Simulation summary

(11-20) TiNbMo surface (P3m1), 11.2 Å thin film by r2SCAN+D3(BJ)-ATM+SOC (remark: doubtful: it includes the strain energy of another functional's geometry) → E_surf 2.6 J m-2
BaRhPtIn2 (P4/nmm), (100) surface, 9.3 Å film by PBEsol → E_surf 0.9 J m-2
BaIrAlO6 (P312), (11-20) surface, 7.6 Å film by r2SCAN → E_surf 0.8 J m-2
(10-10) Sc2InN surface (P63/mmc), 8.4 Å thin film by r2SCAN → E_surf 1.7 J m-2
(1 0 0) RuCu5 surface (C2/m), 3.8 Å thin film by r2SCAN+SOC (remark: doubtful: it includes the strain energy of another functional's geometry) → E_surf 1.8 J m-2
(1 1 0) MoRu3Al2 surface (P4/mmm), 8.4 Å thin film by r2SCAN → E_surf 2.6 J m-2
(1 1 0) MgV2Ir3 surface (P4/mmm), 9.9 Å thin film by BLYP (remark: doubtful: it includes the strain energy of another functional's geometry) → E_surf 1.9 J m-2
Au4Ag4Sn (I4/mmm), (110) surface, 6.3 Å film by r2SCAN → E_surf 1.1 J m-2
(1 0 0) BaMg2Si2 surface (I4/mmm), 13.8 Å thin film by vdW-DF-cx (remark: doubtful: it includes the strain energy of another functional's geometry) → E_surf 1.1 J m-2
(0 1 0) SrN6 surface (Fddd), 5.7 Å thin film by r2SCAN → E_surf 0.4 J m-2
Nb6CN2 (P-31m), (10-10) surface, 4.6 Å film by rev-vdW-DF2 (remark: doubtful: it includes the strain energy of another functional's geometry) → E_surf 2.9 J m-2
U2Co3Si (P63/mmc), (10-10) surface, 8.7 Å film by rVV10 (remark: doubtful: it includes the strain energy of another functional's geometry) → E_surf 2.3 J m-2
(1 0 0) TiPtPdAu surface (I-4m2), 7.9 Å thin film by LDA (remark: doubtful: it includes the strain energy of another functional's geometry) → E_surf 2.4 J m-2
BeO (beryllium monoxide) (P63/m), (0001)-oriented surface, 8.3 Å thin film by PBEsol → E_surf 1.3 J m-2
(1 0 0) In3Ga2As3Sb2 surface (Imm2), 8.6 Å thin film by r2SCAN+D3(BJ)+SOC (remark: doubtful: it includes the strain energy of another functional's geometry) → E_surf 0.6 J m-2
(0 0 1) La2GaN3 surface (C2/c), 11.9 Å thin film by PET-OMat-S (machine-learned potential) → E_surf 1.1 J m-2
(1 0 1) Pt2Ni3Al5 surface (P4/mmm), 8.7 Å thin film by HSE06 (remark: doubtful: it includes the strain energy of another functional's geometry) → E_surf 2.1 J m-2
(1 1 1) CmPd3 surface (Pm-3m), 4.7 Å thin film by r2SCAN (remark: not the ground state; doubtful: it includes the strain energy of another functional's geometry) → E_surf 1.3 J m-2
(11-20) CoPt3Cu3 surface (R3m), 6.6 Å thin film by LDA (remark: doubtful: it includes the strain energy of another functional's geometry) → E_surf 2.5 J m-2
(11-20) RbK5P2 surface (P3m1), 5.7 Å thin film by r2SCAN+D3(BJ)-ATM → E_surf 0.3 J m-2
Y3Pt2PdIn2Sn (Amm2), (010) surface, 19.9 Å film by PET-OMat-S (machine-learned potential) → E_surf 1.3 J m-2
(1 0 0) B3N2P surface (I-4m2), 6.9 Å thin film by PBEsol → E_surf 1.5 J m-2
(1 0 1) Zr4AuAg surface (P4/mmm), 12.5 Å thin film by MS-B86bl (remark: doubtful: it includes the strain energy of another functional's geometry) → E_surf 1.8 J m-2
(1 0 0) Mg2SSe surface (Pmmn), 3.8 Å thin film by TPSS (remark: doubtful: it includes the strain energy of another functional's geometry) → E_surf 0.6 J m-2